Crystal; Symmetry; Case; Method; Remark; Result
Ni2Ag2Cu2Al9; P3m1; -; optPBE-vdW; -; DOS within ~0.4 eV of EF 0.239 states/eV per atom
ReWTaS6; Cm; nanosheet, 3 layers thick; HSE06+D3(BJ); doubtful; EA 4.31 eV